Li5Pb2Cl13 in P-1, gap: HSE06, wavelength: 589, thickness: 500
functional: HSE06 (with r2SCAN's spin-orbit coupling added)
calculated E_gap with SO coupling: 2.41 eV
calculated E_g^dir − E_g (with SOC): 0.02 eV

MgGe14MoO32 in Cmmm
functional: HSE
calculated E_gap with SO coupling: 3.07 eV